Computed values

Compound, Space group, System, Functional, Remark, Result
Ta2CS, -, "(11-20)-cut slab, around 8 Å in thickness, indices relative to the ordered structure's axes, outermost C exchanged for N", PBEsol, -, density of states within about 0.2 eV of the Fermi energy 0.513 states/eV per atom
TaTiGe2Si2, F222, -, r²SCAN, -, density of states within about 0.2 eV of the Fermi energy 0.264 states/eV per atom
Ni2Pt2MoTi, Cm, -, LDA, -, density of states within about 0.2 eV of the Fermi energy 0.682 states/eV per atom
NiPt3Fe2, P2/m, -, WC, -, density of states within about 0.2 eV of the Fermi energy 0.969 states/eV per atom; spin polarization P close to the Fermi level -53.73 %; maximum spin magnetic moment on a single atom 3.016 Bohr magnetons
costibite CoSbS (100), -, 9.1 Å thick, PBE, -, density of states within about 0.2 eV of the Fermi energy 0.708 states/eV per atom
rutile VO2 (100), -, 6.8 Å thick, PBEsol, -, density of states within about 0.2 eV of the Fermi energy 0.427 states/eV per atom; spin polarization P close to the Fermi level 77.14 %; maximum spin magnetic moment on a single atom 1.057 Bohr magnetons
IrTiO4 (010), Cmmm, 6.5 Å thick, PBEsol, -, density of states within about 0.2 eV of the Fermi energy 0.623 states/eV per atom
ZnCuNiTi, P4mm, -, PBE, -, density of states within about 0.2 eV of the Fermi energy 0.730 states/eV per atom; Fermi velocity averaged over the Fermi surface 3.066 10⁵ m/s
Cu2SeTe, Pmm2, -, PBE+D3(BJ), -, density of states within about 0.2 eV of the Fermi energy 0.446 states/eV per atom; Fermi velocity averaged over the Fermi surface 5.251 10⁵ m/s
alpha-MoB2 (11-20), P6/mmm, 6.0 Å thick, vdW-DF-cx, -, density of states within about 0.2 eV of the Fermi energy 0.517 states/eV per atom
PdPtGeSi, Pmn2_1, -, PBE, -, density of states within about 0.2 eV of the Fermi energy 0.246 states/eV per atom
CrMo2WN4 (11-20), P-3m1, 4.2 Å thick, LDA, doubtful, density of states within about 0.2 eV of the Fermi energy 0.694 states/eV per atom
ε-Ti2N (001), -, 7.5 Å thick, rVV10, -, density of states within about 0.2 eV of the Fermi energy 1.034 states/eV per atom
WRuO4, Cmmm, "(010) surface, 10.3 Å film", PBEsol, -, density of states within about 0.2 eV of the Fermi energy 0.437 states/eV per atom
MoW2Si6 (001), C2/m, 17.9 Å thick, WC, -, density of states within about 0.2 eV of the Fermi energy 0.344 states/eV per atom
Ti2ZrN3 (010), Immm, 6.5 Å thick, PBEsol, -, density of states within about 0.2 eV of the Fermi energy 0.408 states/eV per atom
MoNbCN, P3m1, -, r²SCAN, -, density of states within about 0.2 eV of the Fermi energy 0.296 states/eV per atom; Fermi velocity averaged over the Fermi surface 3.526 10⁵ m/s
CoAl2, -, "(001) film, about 8 Å thick, with Ru for the outermost Al", r²SCAN, -, density of states within about 0.2 eV of the Fermi energy 0.719 states/eV per atom; spin polarization P close to the Fermi level -42.90 %; maximum spin magnetic moment on a single atom 1.846 Bohr magnetons
HfOTe, P3m1, -, r²SCAN, -, density of states within about 0.2 eV of the Fermi energy 0.193 states/eV per atom; Fermi velocity averaged over the Fermi surface 3.491 10⁵ m/s
AlB2, -, "(11-20)-cut slab, t ≈ 8 Å, outermost Al atoms replaced with W", SCAN, -, density of states within about 0.2 eV of the Fermi energy 0.227 states/eV per atom
SnGe, -, "(100) film, about 11 Å thick", r²SCAN, doubtful, density of states within about 0.2 eV of the Fermi energy 0.372 states/eV per atom
Sr2LiGe3 (010), Pnnm, 17.6 Å thick, PBEsol, -, density of states within about 0.2 eV of the Fermi energy 0.210 states/eV per atom
ordered Ta0.5Nb0.5C, P4/mmm, -, vdW-DF-cx, -, density of states within about 0.2 eV of the Fermi energy 0.333 states/eV per atom; Fermi velocity averaged over the Fermi surface 8.619 10⁵ m/s
TiHfGe2Si2 (110), F222, 6.5 Å thick, r2SCAN+SOC, -, density of states within about 0.2 eV of the Fermi energy 0.429 states/eV per atom